First-principles data

With harmonic transition-state theory on optB88-vdW//rev-vdW-DF2, we obtain for N abstraction from N2O* to give NO* and N* on Mo(110) bearing 1.7 PhEt per nm² (1.75 nm² cell, PhEt: ethylbenzene) (remark: the same calculation in rev-vdW-DF2 missed its lab check on clean surfaces' barriers; it may split as it lands; the search may have missed a lower arrangement of the layer) a log10(kf/s⁻¹) at 200 °C of 8.3, a log10(kf/s⁻¹) at 300 °C of 9.1 and a log10(kf/s⁻¹) at 400 °C of 9.8.
Calculations on the reaction Rh(cod)(Cp)* → Rh(cyclo[CH2CH2CHCHCH2CHCHCH])(Cp)* + H* on Rh(211) precovered with 11.2 H per nm² (1.78 nm² cell, cod: 1,5-cyclooctadiene) with harmonic transition-state theory on RPBE//rev-vdW-DF2 (remark: an adsorbate's ring lies on the surface, and has nearly left its metal; the barrier may be too high, as the path starts above the reactants' lowest state; may be too fast, as any rise to the separated fragments isn't counted; the reactant is unbound in this method, so this means little) yield a log10(kf/s⁻¹) at 200 °C of -0.8, a log10(kf/s⁻¹) at 300 °C of 1.5 and a log10(kf/s⁻¹) at 400 °C of 3.1.
Calculations on the reaction Ir(cod)(Cp)* → Ir(Cp)* + cod* on Ir(111) precovered with 5.6 NH per nm² (1.61 nm² cell, cod: 1,5-cyclooctadiene) with harmonic transition-state theory on RPBE//rev-vdW-DF2 (remark: the layer has a lower arrangement that the search missed; the search may have missed a lower arrangement of the layer; DFT didn't follow the whole path; may be too fast, as any rise to the separated fragments isn't counted; the reactant is unbound in this method, so this means little) yield a log10(kf/s⁻¹) at 200 °C of -8.1, a log10(kf/s⁻¹) at 300 °C of -4.2 and a log10(kf/s⁻¹) at 400 °C of -1.5.
Calculations on the reaction Al(N(CH3)2)(EtCp)* → Al(N(CH3)2)* + (EtCp)* on Al-terminated NiAl(100) with harmonic transition-state theory on r²SCAN+rVV10//rev-vdW-DF2 (remark: the same calculation in rev-vdW-DF2 missed its lab check on barriers; an adsorbate's ring lies on the surface, and has nearly left its metal; the barrier may be far too high, as the top wasn't joined to the reactant; no saddle, as the path falls straight to the products) yield a log10(kf/s⁻¹) at 200 °C of 5.4, a log10(kf/s⁻¹) at 300 °C of 7.0 and a log10(kf/s⁻¹) at 400 °C of 8.1.
Calculations on the reaction Ru(MeCp)2* → Ru(MeCp)* + (MeCp)* on Ru(0001) precovered with 7.5 O per nm² (A = 1.59 nm²) with harmonic transition-state theory on rev-vdW-DF2 (remark: this method missed its lab check on clean surfaces' barriers; DFT didn't follow the whole path; may be too fast, as any rise to the separated fragments isn't counted) yield a log10(kf/s⁻¹) at 200 °C of -7.3, a log10(kf/s⁻¹) at 300 °C of -3.7, a log10(kf/s⁻¹) at 400 °C of -1.2 and a log10 of the reactive sticking coefficient at 300 °C, neglecting site blocking by the layer of -9.4.
Calculations on the reaction Hf(HF)NF2* → HfNF2* + HF* on Hf/N-terminated HfN(100) with harmonic transition-state theory on RPBE//rev-vdW-DF2 (remark: a reactant or product has no intact minimum) yield a log10(kf/s⁻¹) at 200 °C of 8.3, a log10(kf/s⁻¹) at 300 °C of 9.1 and a log10(kf/s⁻¹) at 400 °C of 9.7.